DFT results

CuSnO2 in C2/m, (010) in-plane biaxial strain of -1.5% by PBEsol+DMFT -> calculated E_gap 1.66 eV
Cs2NaBiBr6 in Fm-3m by hybrid DFT (HSE06) -> calculated E_gap 3.90 eV
thortveitite (Sc2Si2O7) in C2/m, under 10 GPa pressure by hybrid DFT (HSE06) -> calculated E_gap 6.62 eV
Y6FeBi2 in P-62m, at the lattice parameters of Y6FeSb2 by HSE12 -> calculated E_gap 0.00 eV
Pb3CdS2Se2 in R3m, -1.5% biaxial strain in the (11-20) plane by hybrid DFT (HSE06) -> calculated E_gap 0.98 eV
Hg3Be5S7Se in P3m1 by hybrid DFT (HSE06) -> calculated E_gap 1.33 eV
RuPd4NiSi3 in Amm2 by hybrid DFT (HSE06) -> calculated E_gap 0.00 eV
La3Cu4Sn4 in I-43m, on the lattice of La3Cu4Ga4 by OFR2 -> calculated E_gap 0.00 eV
HfPd2NiGe2 in P-4m2 by DFT (PBEsol) -> calculated E_gap 0.00 eV
LaCuIn in P63/mmc by OFR2 -> calculated E_gap 0.00 eV
Fe3MnPtNi7 in Pmmm by HSE12s (remark: doubtful: the cell isn't fully relaxed) -> calculated E_gap 0.00 eV
Lu2SSe2 in Immm, ε_[001] = +1%, uniaxial by DFT (r2SCAN) -> calculated E_gap 1.32 eV
LuScSi2 in Amm2 by hybrid DFT (HSE06) -> calculated E_gap 0.00 eV
MoTiSe3Te in Cm, at the lattice parameters of HfTiSe3Te by DFT (LDA) -> calculated E_gap 0.00 eV
β-BBO (BaB2O4) by M11 -> calculated E_gap 11.69 eV [lab value: band gap = 6.2 eV (β)]
C8H9NSe in P-1 by DD-RSH-CAM -> calculated E_gap 4.15 eV